Formula, System, Functional, Force pulling the C back (at 33.01 fs) [eV/Å], Force pulling the C back (at 43.8 fs) [eV/Å], Force pulling the C back (at 55.57 fs) [eV/Å], Force pulling the C back (at 69.99 fs) [eV/Å]
H-saturated 4H-SiC(0001) in which each topmost Si carries one H, "recoil ejection of C from the surface, kick along the outward normal to the C atom, which has 4 C-Si bonds to the surface and lies 2.10 Å below the highest atom, 0.98 nm² cell at 0 K, one trajectory after a recoil of 19.71 eV", r2SCAN molecular dynamics, 1.76, 0.49, 1.08, 0.20